First-principles data

Compound  Symmetry  Functional  Remark  Energy relative to the ordered P-4 structure [meV atom⁻¹]
Mg5Cd3S8  P-42m  TPSS  doubtful: it includes the strain energy of another functional's geometry  0.903